DFT-r2SCAN run on BaAg3Ge in I4mm finished: formation energy = -0.25 eV/atom
DFT-r2SCAN run on Ba3Mg3Pd3Zn2Cd in Cm finished: formation energy = -0.44 eV/atom
r2SCAN+D3(BJ) run on Cd2N2SeS5 in P1 finished: formation energy = 0.08 eV/atom
DFT-PBEsol run on Ge3As4 in P-43m finished: formation energy = 0.02 eV/atom
GAM run on Zn3InGaS6 in R3m (remark: doubtful: the cells may differ in a second way, such as a distortion that only some of them made, so their differences needn't come from the stated change) finished: formation energy = -0.53 eV/atom
PET-OMAD-S (machine-learned potential) run on Ti2Te in P63/mmc finished: formation energy = -0.35 eV/atom
DFT-PBEsol run on Zr2CrN in P-3m1 finished: formation energy = -0.66 eV/atom
DFT-HSE06 run on Gd3C in Immm finished: formation energy = -0.16 eV/atom